First-principles data

At the PET-MAD-S 1.6+D3(BJ) (machine-learned potential) level, AsSbSeTe2 (R3m) shows a lowest Γ-point phonon frequency excluding acoustic modes (imaginary reported as negative) of 44.18 cm⁻¹.
According to PBEsol, ReMoO6 (P4mm) has an average volume per atom of 13.5 Å3/atom.
At the PBE+D3 level, a sheet of CdPbO2 (-2% biaxial strain in its plane) shows a conduction-band effective mass of 0.86 mₑ.
At the PBEsol+D3(BJ) level, GaAl2P2As (P3m1) shows a theoretical direct band gap of 1.679 eV.
According to LDA, AuMn2TiO4 (Pmmm) has a mass per unit volume of 7.806 g/cm3, an average nearest-neighbour interatomic distance of 2.023 Å, a unit-cell parameter a of 2.968 Å, a b of 4.030 Å, a c-axis lattice parameter of 7.448 Å and a mean distance d_avg of the 6 nearest atoms from the Ti site of 1.978 Å.
At the MACE-MPA-0+D3(BJ) (machine-learned potential) level, AuCuIn2O4 (C2/m) shows an E_form of -1.19 eV per atom.
According to GW (G0W0 from PBE), GaIn2BN4 (Cm) has a theoretical electronic band gap of 0.86 eV.
At the PBE level, Rb4CoAuC4 (P-3m1) shows an electronic density of states near the Fermi level (within about 0.2 eV) of 0.465 states/eV per atom, a DOS spin polarization near E_F of -66.90 % and a highest spin moment of any atom of 0.462 μB.
At the r²SCAN level, a two-dimensional crystal of GeSb2Te4 shows an ionization potential (IP) of 5.06 eV.
At the GFN1-xTB (tight binding) level, SiC (P-6m2) (uniaxial [1-100] strain of +2%, laterally clamped) shows a strain energy of 8.263 meV/atom and a uniaxial normal stress (compression negative) of 8.183 GPa.
According to PBEsol, PdAuAl4 (R-3m) (at 5 GPa) has an electronic density of states near the Fermi level (within about 0.2 eV) of 0.336 states/eV per atom.
According to vdW-DF2, HfZr2SiO8 (Pm) has a direction-averaged hole mass m_h (harmonic mean) of 2.280 mₑ.
According to RPBE, hcp Cu has an electronic density of states near the Fermi level (within about 0.2 eV) of 0.338 states/eV per atom and an average Fermi velocity of 9.563 10⁵ m/s.
According to PBEsol, YIn3O6 (R3) has a mass per unit volume of 6.719 g/cm3, an average nearest-neighbour interatomic distance of 2.137 Å, a unit-cell parameter a of 5.558 Å, a c-axis lattice parameter of 14.67 Å and a mean distance d_avg of the 6 nearest atoms from the Y site of 2.271 Å.
At the PBEsol level, Mg3Zn2O5 (R-3m) (uniaxial [1-100] strain of -3%) shows a ⟨ε_⊥⟩ of 0.780 %.
At the LDA+U level, Li2NiW2O8 (P-1) (+2% biaxial strain in the (010) plane) shows a magnetic moment per atom of 0.15 μ_B/atom.